## Ta₂CaNa₂O₇ (space group I4/mmm, tetragonal)
r2SCAN+rVV10 results
ρ: 5.96 g/cm3
E_coh: 6.38 eV atom⁻¹

## TlAu₃Rb₂ (space group Pmma, orthorhombic)
r2SCAN results
E_form: -0.33 eV atom⁻¹

## AuCs₅Te₂ (space group P4/nmm, tetragonal)
PBE results
E_form: -0.86 eV atom⁻¹

## NaBe4SbO7 (space group F-43m)
r2SCAN results
E_form: -2.54 eV atom⁻¹

## OsTh₂Si₃ (space group P6/mmm, hexagonal)
r2SCAN results
E_form: -0.80 eV atom⁻¹

## Ni₂SrO₄Br (space group P2₁/m, monoclinic)
r2SCAN results
cell volume per atom: 16.0 Å3/atom

## Pd₂CuNa₂O₄ (space group Cm, monoclinic)
r2SCAN results
ρ: 6.04 g/cm3
formation energy with respect to competing phases: 24 meV atom⁻¹
E_coh: 3.84 eV atom⁻¹

## MoNbBC (space group Cmcm, orthorhombic)
PBE results
cell volume per atom: 10.9 Å3/atom

## MnReB (space group P6₂22, hexagonal)
r2SCAN results
ρ: 12.84 g/cm3
formation energy with respect to competing phases: -12 meV atom⁻¹
E_coh: 5.98 eV atom⁻¹
electronic density of states at the Fermi level N(EF): 0.33 per eV per atom

## scheelite EuAsO₄
r2SCAN results
E_form: -2.30 eV atom⁻¹

## PdAgCs₂Br₅ (space group P4/mmm, tetragonal)
r2SCAN+rVV10 results
ρ: 4.86 g/cm3
formation energy with respect to competing phases: 8 meV atom⁻¹
E_coh: 3.02 eV atom⁻¹

## Sc₆Y₂O₃ (space group I4/mmm, tetragonal)
r2SCAN results
cell volume per atom: 18.3 Å3/atom

## PbC8Bi (space group Pmmm)
r2SCAN+rVV10 results
remark: the magnetic order is undecided
maximum local magnetic moment: 0.19 μ_B
Js: 0.00 T
unsigned degree of spin polarisation at EF: 0.0 %
ferromagnetic stabilization energy relative to the lowest competing magnetic order: -3.5 meV per magnetic atom

## Ta₂ScGdB₆ (space group R3m, rhombohedral)
the learned potential PET-OMATPES, at its own relaxed structure and not DFT's results
average atomic volume at the MLIP-relaxed geometry: 11.25 Å3/atom
energy of formation from structural optimisation using only a machine-learning force field: -0.702 eV atom⁻¹
energy relative to competing phases after MLIP-only relaxation: 80 meV atom⁻¹

## Mn₂La₃LiO₉ (space group P-3c1, trigonal)
r2SCAN+U results
E_AFM − EFM at the same geometry: -17.1 meV per magnetic atom
change in ferromagnetic stabilization energy per 1% increase in volume: 1.48 meV per magnetic atom
relative volume excess of the ferromagnetic state over the antiparallel spin state: 0.18 %
FM/AFM ratio of local magnetic moment magnitudes: 1.01

## MgAgAs (space group F-43m)
r2SCAN results
ρ: 5.70 g/cm3
E_coh: 2.74 eV atom⁻¹
electronic density of states at the Fermi level N(EF): 0.05 per eV per atom